1. Ca₂LaGa₃ZrSi₂O₁₄ in No. 5: HSE06 magnetic moment 0.00 μ_B/atom
2. Ti₄GeN₃ in No. 166: PBEsol mean atomic volume 11.0 Å³/atom
3. Ti4Re2OsPd in P4/mmm, (210) surface: r²SCAN surface energy per unit area 2.98 J m-2
4. LiYMo₆S₈ in No. 2: r²SCAN+rVV10 computed band gap 0.84 eV
5. ordered K₀.₅Na₀.₅ZnHTe in No. 11, neutral point defect Vac_{Zn}, Zn-rich: r²SCAN+rVV10 ΔE_f 2.09 eV
6. Li₂NdAlO₄ in No. 121: HSE06 (remark: 4f levels left out) computed E_g (direct) 6.61 eV
7. G-La2Si2O7 in P21/c: r²SCAN magnetic moment 0.00 μ_B/atom
8. ordered Ge₀.₈₇₅Si₀.₁₂₅O₂ in No. 65: r²SCAN+rVV10 conduction-band density of states effective mass 0.30 m_0, hole density-of-states effective mass 1.53 m_0, minimum CB to CB+1 separation ΔE_min around the CBM 2.02 eV, electron effective mass in the lightest direction 0.26 m_0, heaviest principal electron mass 0.33 m_0, magnitude of the exchange splitting of the conduction band edge 0.00 eV
9. Cd2Be3Se4S in P1, neutral Cd vacancy, Cd-rich: r²SCAN+rVV10 ΔE_f 3.77 eV
10. Na₂Al₂SnAs₄ in No. 113: r²SCAN+rVV10 K_0 52 GPa
11. ScAlTeS₂ in No. 12: HSE06+D3 computed band gap 2.26 eV
12. La₂Hf₂O₅S₂ in No. 139: r²SCAN formation energy -3.45 eV per atom
13. Mg₂Ir₃Si in No. 194: r²SCAN magnetic moment 0.00 μ_B/atom
14. V4Au2C3 in P-3m1, (0001) surface: r²SCAN E_vac − E_F 4.56 eV
15. MnO2 in Fd-3m, (100) surface, on: cation: r²SCAN+U adsorption energy E_ads of NH₃ on a surface metal or metalloid cation -1.28 eV
16. BaY₃Pt₄ (0 1 0) in No. 31: r²SCAN surface energy per unit area 0.53 J m-2